Computed values

Calculations on SnGe3C2 (space group Cm) with SevenNet-0 (machine-learned potential) (remark: doubtful: it relaxed to a cell whose proportions differ from the given one's by over 8%; without LO-TO splitting) yield a highest zone-center phonon frequency of 1070 cm-1.
With GGA-PBEsol, we obtain for Nb5Ag (space group Cmmm) (at the lattice parameters of Nb5Cu) (remark: without LO-TO splitting) a highest zone-center phonon frequency of 250 cm-1.
With HSE06+D3, we obtain for HgPtCl6 (space group C2/m) (+3% uniaxial strain along [001], other dimensions held) (remark: without LO-TO splitting) a highest zone-center phonon frequency of 343 cm-1.
With Stillinger-Weber (force field), we obtain for Cd3Zn2Se2Te3 (space group Imm2) (+2% biaxial strain in the (010) plane) (remark: without LO-TO splitting) a highest zone-center phonon frequency of 299 cm-1.
Calculations on Ca2La4Pb2ON (space group I4/mmm) with GGA-PBEsol (remark: without LO-TO splitting) yield a highest zone-center phonon frequency of 349 cm-1.
With SevenNet-l3i5 (machine-learned potential), we obtain for ordered Ca0.25Sr0.75S (space group P4/mmm) (remark: without LO-TO splitting) a highest zone-center phonon frequency of 267 cm-1.
Calculations on YZnSn2 (space group P4/nmm) with GGA-PBEsol (remark: without LO-TO splitting) yield a highest zone-center phonon frequency of 186 cm-1.
With GGA-PBEsol, we obtain for Cu2ZnCl4 (space group I-42m) (remark: without LO-TO splitting) a highest zone-center phonon frequency of 285 cm-1.